Computed values

amorphous indium gallium zinc oxide with an atomic ratio of In:Ga:Zn = 1:2:1, hydroxyl's O at an O vacancy holding two H (charge +2) by HSE06 ΔSCF on r²SCAN geometries (remark: a learned potential made the glass; some sites include a lasting rearrangement of the glass) -> 1σ spread of the O 1s core-level binding-energy shift over 8 sites 0.43 eV
4-layer stack of MoSi2N4 in AbBcBbA BcCaCcB CaAbAaC BcCaCcB stacking, stacking sequence read from the bottom up, capital letters denote anions by r²SCAN+rVV10 -> fixed lattice constant (a = a_monolayer) 2.891 Å
gaseous Bi(SiH3), name: (silyl)bismuth by binary-encounter-Bethe (BEB) theory on G0W0 levels//ωB97X-D3(BJ) (remark: not checked against measurements) -> Maxwellian-averaged ionization rate coefficient at an electron temperature of 2 eV 9.2e-16 m³/s, Maxwellian-averaged ionization rate coefficient at an electron temperature of 3 eV 5.5e-15 m³/s, Maxwellian-averaged ionization rate coefficient at an electron temperature of 5 eV 2.6e-14 m³/s, Maxwellian-averaged ionization rate coefficient at an electron temperature of 10 eV 1e-13 m³/s
rutile SnO2 (space group No. 136), Zn-Al pair (Zn_Sn–Al_Sn), -2 charge state, S = 1/2, symmetry close to Cs by DD-PBE0 on HSE06 geometries -> net spin magnetization summed over all Al sites -0.01 electrons, net spin magnetization summed over all O sites 1.02 electrons, net spin magnetization summed over all Sn sites -0.01 electrons, net spin magnetization summed over all Zn sites 0.00 electrons
Sc in place of one Si atom in the top plane of the Si-terminated tetragonal WSi2(112) surface by r²SCAN+rVV10 on rescaled rev-vdW-DF2 geometries (remark: the same calculation in rev-vdW-DF2 missed its lab check on pure metals) -> Sc_Si defect formation energy with chemical potentials from solid Sc and solid Si -1.21 eV, energy of segregation from the corresponding site 4.4 Å deep to this site (negative if favorable) -2.29 eV
RuSi (space group Pm-3m), W on Ru's site by r²SCAN (remark: not checked against measurements; may not be converged with the cell's size) -> defect formation energy of dissolved W, chemical potentials fixed by bulk W and bulk Ru 1.52 eV
reaction Rh(CH2CHCHCH2)(Cp)* → Rh(CH2CHCCH2)(Cp)* + H* on Rh(211) precovered with 7.3 CO per nm², 1.78 nm² surface supercell by harmonic transition-state theory on optB88-vdW//rev-vdW-DF2 (remark: the same calculation in rev-vdW-DF2 missed its lab check on clean surfaces' barriers; may be too fast, as any rise to the separated fragments isn't counted) -> lg(k_fwd/s⁻¹) at 200 °C 4.6, lg(k_fwd/s⁻¹) at 300 °C 6.1, lg(k_fwd/s⁻¹) at 400 °C 7.1, log10 γ (reaction probability per gas-phase collision with the surface, no blocking by the layer, 300 °C) 0.0
HfO2 on In2O3 (both amorphous), added S atom (bonded to 3 O at 1.50 to 1.51 Å and 1 In at 2.68 Å; 2.2 Å into the amorphous HfO2 from the interface) at an O vacancy with added S (charge +6; 2.2 Å into the amorphous HfO2 from the interface) in a stack by HSE06 ΔSCF (remark: atoms' shifts narrowly missed their lab check; one small model of the interface; includes a wider rearrangement of the stack) -> S 2p3/2 core-level binding energy referenced to the a-In2O3 VBM (calibrated against one experimental line) 166.41 eV
NH2- and H-passivated Si(100)-2×1 with one of each per dimer, lined up on opposite sides of the dimer row, reaction N-H* + Ti(NMe2)4 → N-Ti(NMe2)3* + HNMe2 (first ligand exchange), 1.18 nm² surface cell by HSE06-D3(BJ)//r²SCAN+rVV10 with a ωB97M-V cluster correction (remark: not checked against measurements) -> reactant adsorption energy (negative if bound) -0.73 eV, net energy change from isolated reactants to isolated products -0.65 eV, reaction energy ΔEr before product desorption, referenced to the separated reactants -0.71 eV, energy cost of releasing the product molecule from the surface into the gas phase 0.06 eV
a shorted capacitor of polar (Pca21) Hf0.5Zr0.5O2 (001) between Si-ended CoSi2(001) electrodes, 8 cation planes thick, ordered alloy, fluorite-type CoSi2 strained to fit the film, abrupt single-domain model, polarization counted from cubic fluorite, with 1/2 F added for each outermost cation at its top interface, polarized toward the top interface by RPBE on r²SCAN+rVV10 geometries (remark: not checked against measurements; the electrode is strained by up to 5.1%) -> out-of-plane internal field E_int in the film (positive if parallel to the polarization) 0.0 MV/cm
4H-SiC, F-Ge pair (F_i–Ge_Si), 4H polytype, charge -1, on the Si site with 4 C at 1.88 to 1.89 Å, atom: C with 3 Si at 1.83 to 1.93 Å, 1 Ge at 1.98 Å and 1 F at 2.27 Å, 2.0 Å from the defect by PBEsol ΔSCF on r²SCAN geometries (remark: such values missed their lab check) -> C 1s XPS chemical shift vs. the equivalent site in the defect-free crystal -0.52 eV, C 1s core-level binding energy shift relative to the average over C sites in the perfect crystal -0.54 eV
TaCl4 adsorbed on I-precovered (4.3 nm⁻²) Al-terminated Al3Ta(110), 1.4 nm² surface supercell by rev-vdW-DF2 (remark: this method missed its lab check on clean surfaces; the layer rearranges into a higher form than its reference, and a lower one may exist; an adsorbed state may be short-lived) -> surface binding energy of the adsorbate, Eb (negative if bound) -1.59 eV
amorphous InGaO_x (In/Ga = 1/2), O atom (bonded to 2 In and 1 Ga at 1.88 to 2.06 Å), no defects, quench #3 by r²SCAN (remark: such values missed their lab check; a learned potential made the glass) -> oxygen-17 quadrupolar coupling C_Q 5.43 MHz, asymmetry parameter of the nuclear quadrupole interaction 0.88
bare Ge(100), with buckled dimers (p(2×2)), band of the rock of CH3 bonded to Si (the highest in wavenumber of 3 such; 3 modes per cell) at the reacting site after the step SiMe3(NMe2) → SiMe3* + NMe2*, 1.3 nm² cell by PBEsol (remark: not checked against measurements; the product may have lower forms) -> absolute IR intensity A per cell (E-field perpendicular to the surface) 60 km/mol
amorphous GaZnO_x (Ga/Zn = 1/1), Zn atom (bonded to 4 O; 3.06 Å from the defect) at interstitial H (charge -1; as a hydroxyl; nearest metals Zn at 2.5 Å, Ga at 2.5 Å, Zn at 2.5 Å, Ga at 2.6 Å and Ga at 3.0 Å) by LAK on r²SCAN geometries (remark: such values missed their lab check; a learned potential made the glass; metals trap two of the electrons; includes a lasting rearrangement of the glass) -> ⁶⁷Zn quadrupolar coupling constant C_Q -4.6 MHz
alpha-AlF3 (space group R-3c), vanadium (V, which isn't a vacancy) on Al's site by r²SCAN with HSE06 band edges (remark: a further charge may be stable; the carriers may be the host's own; a charge may not be stable; this method missed its lab check) -> maximum stable charge state, q_max 2 e